Within LAK, neutral interstitial O in tetragonal MoO4Sr (24-site supercell, all Δμ = 0 relative to the elemental phases) (remark: doubtful: it includes the strain energy of another functional's geometry) is found to have a defect formation energy of 1.42 eV.